Calculated properties

crystal, space group, system, method, band gap of the r2SCAN+U run from which G0W0 starts [eV]
BaSrCu₂O₄, "P4/mmm, tetragonal", start: r²SCAN+U, DFT (r2SCAN+U), 1.08